DFT results

CSTi2 (P63/mmc), +2% biaxial strain in the (0001) plane by RPBE → average DOS within approximately ±0.2 eV of the Fermi level 0.305 states/eV per atom, strain energy 11.38 meV per atom, mean in-plane stress σ∥ (positive = tensile) 6.590 GPa